Simulation summary

We ran r2SCAN on cubic ZnS:I (F-43m) with I_S on 1.56% of S sites, 4.0×10²⁰ cm⁻³ (periodic neutral impurities, r2SCAN lattice of the undoped host, spin-orbit coupling neglected) (remark: the same calculation in HSE06 missed its lab check) and found that its theoretical shift in bandgap energy from the undoped to the doped crystal (host-like band edges) is -0.006 eV.
When Sn-doped rutile GeO2 (P42/mnm) with 2.08% of the Ge sites substituted (7.5×10²⁰ cm⁻³) (periodic neutral impurities, r2SCAN lattice of the undoped host, spin-orbit coupling neglected) is calculated with LAK on r2SCAN geometries (remark: the same calculation in HSE06 missed its lab check), the theoretical shift in bandgap energy from the undoped to the doped crystal (host-like band edges) is 0.053 eV.